With PBE, we obtain for the (11-20) surface of ScVC2 in R-3m (9.2 Å film) a mean distance to the closest neighbouring atom of 2.014 Å, a z_max − z_min of the slab's atomic positions of 7.845 Å and a shortest interatomic distance of 1.895 Å.
With PBEsol, we obtain for substitutional chromium on the tungsten site (Cr_W) in a sheet of WSSe (14.3% Cr) (remark: doubtful) a thickness d from the bottommost to the topmost atom of 3.264 Å, an average distance from the dopant site to its 6 nearest neighbors of 2.372 Å and a relative variation of the area per atom of -0.957 %.